When C10H16Cl2N4 in C2/c is calculated with r2SCAN+rVV10, the m*h,b is 1.3 m_0, the mh* (5° from a) is 12 m_0 and the hole mass 5° off the ab-plane normal is 47 m_0.
When Na-ordered γ-NaCo2O4 is calculated with r2SCAN+U, the effective mass of holes in the c direction is 1.9 m_0, the hole effective mass along the a axis is 3.6 m_0 and the m*h,b is 4.6 m_0.
When LiMnF4 in P21/c, No. 14 is calculated with r2SCAN+U, the effective hole mass along a direction tilted 9° from the c axis is 1.6 m_0, the m*h,b is 3.4 m_0 and the hole effective mass at 9° from the normal to the bc plane is 9.0 m_0.
When Y-114 in Cc, No. 9 is calculated with r2SCAN+U, the hole effective mass at 7° from the normal to the bc plane is 2.2 m_0, the effective hole mass along a direction tilted 7° from the c axis is 7.5 m_0 and the m*h,b is 21 m_0.
When Ta2Si2O8(SO4) in Cc, No. 9 is calculated with r2SCAN, the effective mass of holes in the c direction is 2.0 m_0 and the m*h,b is 5.8 m_0.
When NiAlW2O8 in P1 is calculated with r2SCAN+U, the hole effective mass along [01−1] is 7.0 m_0 and the hole effective mass along the a axis is 23 m_0.
When NaCa3RhO6 in R-3c is calculated with r2SCAN, the hole effective mass in the ab plane is 2.5 m_0 and the effective mass of holes in the c direction is 8.9 m_0.
When LiBaTmCl6 in P-31c, No. 163 is calculated with r2SCAN+rVV10, the hole effective mass in the ab plane is 11 m_0 and the effective mass of holes in the c direction is 5.5 m_0.